dissociation of adsorbed CH3CHCH2 into adsorbed CH2CHCH2 and H on AlCl-precovered Al/Co-terminated CoAl(110) (6.6 AlCl/nm²), 0.91 nm² surface supercell by optB88-vdW//rev-vdW-DF2 (remark: the same calculation in rev-vdW-DF2 missed its lab check on clean surfaces' barriers; an adsorbed state may be short-lived; the layer rearranges into a higher form than its reference, and a lower one may exist) -> activation barrier for the back reaction starting from separately adsorbed products 1.10 eV
SiO2 on Si(001), Si dangling bond (backed by three Si, a centre of the Pb family) near the interface, 0.9 Å into the Si from interface 1, total charge 0, reaction: Si• + H2 → Si-H + H by DFT (r2SCAN) (remark: one path at one site in one model; the released atom ends up bonded, not free; the products have a lower arrangement; the same calculation in HSE06 missed its lab check) -> energy of the final state with respect to the neutral dangling bond plus free H2 0.27 eV